First-principles data

magnesium molybdenum oxide Mg2MoO5 (space group P-1, #2); r²SCAN; formation energy per atom: -2.60 eV/atom